Simulation summary

formula & case & functional & remark & Gibbs energy of the intermediate relative to the separated reactants (with the bond whole and no new group other than water on the metal after the oxidant has split, 25 °C) [kJ/mol] \\
\hline
wet chemical oxidation of the Ga-P bond in GaP (cluster model Ga(OH)₂(H₂O)-PH₂) by aqueous Cl₂ & 3 additional explicit water molecules, 1 M etchant, stepwise oxidation & ωB97M-V/C-PCM//B3LYP-D4 & this method missed its lab check; includes the metal's uptake of water; the metal may hold too few waters & -234.5 \\